First-principles data

According to PBEsol on r2SCAN+rVV10 geometries, a free-standing (001) film of 6 cation layers cut from monoclinic (P21/c) ZrO2 (2×1 cell, bare, doped with 1 N for O and 1 F for O per 54 Å² cell, dopants in the second cation layer) (remark: the same calculation in r2SCAN+rVV10 missed its lab check) has a dopant segregation energy with respect to the film centre (negative if favourable) of -0.056 eV per N.